DFT results

When the H-transfer step from adsorbed CH3C(O)CH2O to the Cu(111) surface, CH3C(O)CH2O* → CH2C(O)CH2O* + H* is calculated with rev-vdW-DF2 (remark: not checked against measurements), the energy of reaction with all species adsorbed separately is 0.48 eV.
When N(CH3)3* → CH3N(CH2)CH3* + H* on the Al-terminated Al3Ta(110) surface is calculated with rev-vdW-DF2 (remark: not checked against measurements), the energy of reaction with all species adsorbed separately is 0.32 eV.
We ran LAK on r²SCAN geometries on an O atom (neighbours Ga at 1.80 Å (which has 4 O), Ga at 1.83 Å (4 O), Ga at 2.01 Å (5 O); 2.87 Å from the defect) at an O vacancy holding two H (charge 0; as two H on metals; the missing O was bonded to 2 Ga and 1 Zn; nearest metals Ga at 1.9 Å, Ga at 2.0 Å, Zn at 2.2 Å, Ga at 3.1 Å and Ga at 3.2 Å) in amorphous mixed oxide of indium, gallium and zinc in the atomic proportions 1:3:2 (remark: such values missed their lab check; a learned potential made the glass) and found that its C_Q(¹⁷O) is 4.56 MHz and its electric field gradient asymmetry parameter is 0.21.
When r-TiO2 (rutile phase) ((101) film at -1% biaxial strain, space group P21/c, the ideal rutile cell's axes, single domain at 0 K and fixed strain) is calculated with DFT-LDA (remark: the same calculation in r2SCAN+rVV10 missed its lab check; functionals disagree over twofold along one direction; undoped rutile TiO2 comes out much too soft), the directionally averaged static relative permittivity εr is 193, the static εr perpendicular to the film surface is 258, the εa(0) is 170, the static dielectric constant along b is 157 and the static permittivity εc is 251.
We ran HSE06 hybrid DFT on an O vacancy near the interface of SiO2 on relaxed Si0.25Ge0.75(001) (0.1 Å into the Si0.25Ge0.75 from interface 1, total charge 0, reaction: Si-Si + H2O → Si-OH + H-Si) (remark: one path at one site in one model; not checked against measurements) and found that its forward energy barrier is 2.20 eV, its reverse barrier is 1.90 eV and its reaction energy ΔEr (EFS − EIS) is 0.30 eV.
We ran CCSD(T)//ωB97X-D3(BJ) on the gas-phase dissociative ionization e⁻ + SiH2(OEt) → SiH2 + OEt⁺ (rearranged) + 2 e⁻ (remark: not checked against measurements) and found that its thermochemical threshold at 0 K is 10.04 eV.
When interstitial H in monoclinic ZrO2 (P21/c) (net spin 1 μB at charge 0 and 0 μB at charge -1, in a metastable form at charge 0) is calculated with DD-r²SCAN + one-dimensional multiphonon theory with HSE06 coupling (remark: one charge is never the lowest (negative U); such values missed their lab check badly, and real capture can be far faster), the direct non-radiative multiphonon capture cross-section for electrons at room temperature, defect initially in charge state 0 is 3.4e-17 cm².
When N on O's site in amorphous In-Ga-Zn oxide (In:Ga:Zn = 2:3:1) (at an O site originally bonded to Ga at 1.91 Å, Zn at 1.95 Å, Zn at 1.98 Å, In at 2.20 Å, Fermi level at the conduction band minimum, against ½N2 and ½O2) is calculated with HISS (remark: a learned potential made the glass; not checked against measurements, and a related check on crystals missed; a single hole may be bound too weakly; one site in one model), the formation energy at charge 0 is 4.97 eV.
When the reaction MoO2Cl2 → MoO2Cl* + Cl* on clean (110) facet of Mo (1.12 nm² cell, gas at 10 Pa) is calculated with transition-state theory on r²SCAN+rVV10 (remark: this method missed its lab check on sticking probabilities; an upper limit; no saddle was found), the log10 of the probability of reaction per gas-surface collision at 250 °C is 0.0.
When an O atom (neighbours Ga at 1.82 Å (which has 4 O), In at 2.19 Å (6 O), In at 2.31 Å (6 O), In at 2.41 Å (6 O)) in amorphous ternary oxide containing indium and gallium in a mole ratio of 3 to 1 (defect-free, quenched sample 3) is calculated with HSE06 ΔSCF on r²SCAN geometries (remark: not checked against measurements; a learned potential made the glass), the O 1s core-level binding energy shift relative to the O average in the defect-free film is 0.48 eV.
We ran HSE06 hybrid DFT on B on Si's site next to a vacancy of Si in zinc-blende SiGe (F-43m) (an ordered alloy, charge 0, spin 1/2, about Cs symmetry, nucleus: Si with 4 Ge at 2.40 to 2.41 Å, 6.11 Å from the atom with the most spin, mean of 2 alike) and found that its atomic spin population (Voronoi partitioning) is 0.018 electrons, its PAW-sphere s spin population of the atom is 0.001 electrons and its p-projected spin magnetization within the atom's PAW sphere is 0.007 electrons.
When the gas-phase reaction NiCl2(NH2Me) → NiCl2 + MeNH2 is calculated with a collision-limit estimate on CCSD(T)//PBE0-D3(BJ) (remark: not checked against measurements; the program warned about an electronic state), the maximum possible log10 k∞ at 200 °C, k∞ in s⁻¹ is 0.0, the maximum possible log10 k∞ at 300 °C, k∞ in s⁻¹ is 2.9 and the maximum possible log10 k∞ at 400 °C, k∞ in s⁻¹ is 5.0.
When the intermediate in the aqueous cleavage of the Si-O bond of Si(OH)3-OB(OH)2 (a cluster model of borosilicate glass) by F⁻ (3 further explicit waters, etchant at 1 mol/L, associative path; at this point: adduct) is calculated with ωB97M-V/SMD//B3LYP-D4, the WBI(Si–O_leaving) is 0.54, the charge of the central Si in Knizia's intrinsic atomic orbital scheme is 1.92 e, the q_IAO(leaving O) is -0.90 e and the Wiberg bond index of the newly formed Si–F bond is 0.47.
We ran HSE06 hybrid DFT on the Ga_Mg defect in B1 MgO and found that its shortest Ga–O separation, defect charge +1 is 2.02 Å, its displacement of Ga from the lattice site in charge state +1 is 0.00 Å, its shortest Ga–O separation, defect charge -1 is 2.30 Å and its displacement of Ga from the lattice site in charge state -1 is 0.00 Å.
We ran r²SCAN+rVV10 on one N2 molecule in amorphous Ta2O5 network (at one cell's bottleneck, centred 2.17 Å from the nearest atom of the undisturbed glass, closest contact N to O 2.43 Å) (remark: not checked against measurements; a learned potential made the glass; what the saddle joins is unconfirmed; the top is approximate, as no saddle converged) and found that its permeation barrier (highest point on the lowest-barrier path through the glass, relative to the free gas) is 2.58 eV, its Ea for diffusion (highest transition state on the easiest route through the glass vs. the most stable site) is 2.35 eV and its change in the permeation barrier due to zero-point motion is 0.07 eV.
We ran transition-state theory on HSE06-D3(BJ)//r²SCAN+rVV10 on the reaction [C6H6N]* + Hf(MeCp)2Me2 → Me* + [C6H6N]Hf(MeCp)2Me (Hf(MeCp)2Me2 = dimethylbis(methylcyclopentadienyl)hafnium) at a full inhibitor layer of aniline (bound by aniline + OH* → C6H6N* + H2O; 4.2 per nm²), less one molecule per cell, on amorphous HfO2 film surface with an areal OH density of 6.7/nm² (1.19 nm² cell, gas at 10 Pa) (remark: not checked against measurements; from a constrained structure, not a true saddle; one patch of a glass that a learned potential made; with estimated vibrations) and found that its log10(r_net / s⁻¹) per site at 150 °C, competing reactions neglected is -15.5, its log10(r_net / s⁻¹) per site at 250 °C, competing reactions neglected is -13.1 and its log10(r_net / s⁻¹) per site at 350 °C, competing reactions neglected is -11.5.
We ran dielectric-dependent range-separated hybrid r²SCAN on free-standing GaSe monolayer with Ga at the Se site (remark: such values missed their lab check) and found that its E(+/0) - E_VBM is 1.01 eV, its E_CBM - E(+/0) is 2.72 eV, its Fermi-level position of the +1/0 charge-state transition, with the vacuum level as zero is -5.78 eV, its E(0/-) - E_VBM is 1.92 eV, its E_CBM - E(0/-) is 1.82 eV and its Fermi-level position of the 0/-1 charge-state transition, with the vacuum level as zero is -4.87 eV.
We ran r²SCAN+rVV10 on Ti(NEt2)4 adsorbed on hydroxylated α-Al2O3(0001), with 15.3 bridging OH per nm² (coverage 0.73 per nm², intact) and found that its minimum non-bonding H···H separation, adsorbate to surface is 2.04 Å, its largest-magnitude change in Ti-N bond length on adsorption (signed) is 0.030 Å and its largest-magnitude change in C-N bond length on adsorption (signed) is 0.016 Å.
We ran scalar-relativistic r²SCAN on the Ne–Ga pair (neutral atoms, isolated) (lowest electronic state found, positive if the Ga end is positive) and found that its electric dipole moment at an internuclear distance of 1.6 Å is -2.74 D, its electric dipole moment at an internuclear distance of 1.8 Å is -2.13 D, its electric dipole moment at an internuclear distance of 2 Å is -1.56 D, its electric dipole moment at an internuclear distance of 2.2 Å is -1.09 D, its electric dipole moment at an internuclear distance of 2.4 Å is -0.73 D and its electric dipole moment at an internuclear distance of 2.6 Å is -0.48 D.
We ran harmonic transition-state theory on optB88-vdW//rev-vdW-DF2 on the reaction CH* → C* + H* on N/Ti-terminated TiN(100) (remark: the same calculation in rev-vdW-DF2 missed its lab check on barriers) and found that its log10 of the forward rate coefficient in s⁻¹ at 200 °C is -0.1, its log10 of the forward rate coefficient in s⁻¹ at 300 °C is 2.3, its log10 of the forward rate coefficient in s⁻¹ at 400 °C is 4.0 and its log10 kb (s⁻¹ per site, unit coverages) at 300 °C is 9.1.
We ran HSE06 hybrid DFT on an O vacancy near the interface of HfO2 on SiO2 on Si(001) (0.5 Å into the amorphous SiO2 from interface 2, the first interface of SiO2 with HfO2, at a site bonded to 2 Hf + 1 Si) (remark: one site in one model; a metastable level; a nearby site is lower; a lower state of another sort isn't counted; this method missed its lab check) and found that its trap energy ET − EV for the +1/0 transition, referenced to the Si valence band is 0.19 eV, its thermodynamic transition level (+1/0), energy below the conduction band minimum of Si is 0.93 eV, its defect level (+1/0) above EV of a-SiO2 is 3.73 eV, its E_CBM(a-SiO2) − ε(+1/0) is 3.74 eV, its defect level (+1/0) above EV of a-HfO2 is 3.39 eV and its E_CBM(a-HfO2) − ε(+1/0) is 2.16 eV.
We ran GGA-PBEsol on the Mo_n cluster (n = 4) on silylated α-cristobalite SiO2(101) (OSiMe3 coverage 2.4 nm⁻², OH coverage 2.4 nm⁻²) (unreacted with the surface) (remark: the same calculation in r2SCAN+rVV10 missed its lab check; may include a change of the surface itself; an atom lies within the surface; rests on an intact structure that is metastable against reacting with the surface; the flat form may be barely stable, or a saddle; the flat form isn't level) and found that its energy of the heaped or upright form less the flat-lying form is -0.12 eV.
We ran RPBE on r²SCAN+rVV10 geometries on Ir adatom on free-standing 1L 1H-WSe2 with one top-face Se atom exchanged for O (remark: not checked against measurements; the saddle is unconfirmed; a trap on the path costs more to leave; from below, a trap on the path costs more to leave) and found that its Eb(top→bottom) through the sheet, referenced to the landing site is 1.60 eV and its through-layer migration barrier for an atom landing on the lower face, relative to its landing site is 2.01 eV.
We ran ωB97M-V//ωB97X-D3(BJ) on the gas-phase dissociation BH2(NEt2) → BH2 + NEt2 (remark: not checked against measurements) and found that its bond dissociation energy (BDE) at 0 K is 5.63 eV.
We ran ωB97M-V without VV10//ωB97X-D3(BJ) on gaseous CH2Br (name: bromomethyl radical) and found that its permanent electric dipole moment is 0.90 D.
When Ni(CO)* on Al/Ni-terminated NiAl(110) is calculated with rev-vdW-DF2, the net Bader charge of the adsorbate is -0.47 e, the work function change upon adsorption at one adsorbate per 0.94 nm² is 0.19 eV and the ω_max of the adsorbate (harmonic) is 2000 1/cm.
We ran PBEsol + non-self-consistent spin-orbit coupling on rescaled r²SCAN geometries on an unsupported (101) film with a thickness of 0.42 nm, made of IrSi (Pnma, No. 62) (6 atomic layers, both faces Ir-terminated and cut 0.21 Å above the next Si layer, 300 K, current along [010]) (remark: not checked against measurements; partly reconstructed from the ideal cut) and found that its width-normalized ballistic conductance is 2.81 G₀/nm, its ballistic electrical conductance divided by cross-section area is 0.525 ×10¹⁵ S/m², its ballistic conductance per unit area normalised by its bulk value is 0.773 and its fraction of bulk conductivity at the same constant scattering time is 0.724.
We ran RPBE on Ga diffusion within the Σ5 symmetric tilt grain boundary with (310) boundary plane and [001] tilt axis in fcc Au (remark: the same calculation in r2SCAN missed its lab check) and found that its migration barrier of the Ga_Au–V_Au complex in the [001] direction is 0.33 eV, its migration barrier of the Ga_Au–V_Au complex in the [1-30] direction is 0.33 eV, its Em of the Ga interstitial/interstitialcy along [001] is 0.29 eV and its Em of the Ga interstitial/interstitialcy along [1-30] is 0.44 eV.
We ran ωB97M-V//ωB97X-D3(BJ) on gaseous ZnEt(SH) (name: ethyl(sulfanyl)zinc) and found that its proportion of S 3p character in the vertically ionised molecular orbital is 97 % and its root-mean-square radius of the orbital emptied on vertical ionisation is 1.4 Å.
When Ge-Ge bond cleavage in GeH(GeH3)F-GeH3 (a cluster model of germanium) by OH⁻ in aqueous solution (3 further explicit waters, etchant at 1 mol/L, associative path) is calculated with LC-ωPBE-D3(BJ)/SMD//B3LYP-D4 (remark: this method missed its lab check; the change with temperature is unreliable; ωB97M-V's barriers for Ge and SiGe are far above those from measured etch rates), the log10 of the per-bond transition state theory rate in s⁻¹ at 80 °C in 1 M etchant is -2.3.
When gaseous AsMe2(OiPr) is calculated with PBE0-D3(BJ), the total dipole moment is 0.58 D, the E(HOMO) is -6.72 eV, the calculated E_LUMO − E_HOMO is 6.58 eV, the E_ZPVE is 451.4 kJ mol⁻¹, the standard molar entropy at 298 K is 427 J/(mol K) and the harmonic vibrational frequency of the most intense IR band is 1000 1/cm.
When the band of the rock of BH2 bonded to Ge and Si (mixed with the twist of BH2 bonded to Ge and Si; one mode per cell) at the reacting site after the step B2H6(g) → BH3* + BH3(g) (at the two atoms of one dimer (bare Si and bare Ge)) on Si (001) (2×1 phase, H-capped elsewhere) (2.4 nm² cell) is calculated with GGA-PBEsol (remark: not checked against measurements; the product may have lower forms; rough, from few k-points), the per-cell infrared absorption intensity summed over x and y in the surface plane is 180 km/mol.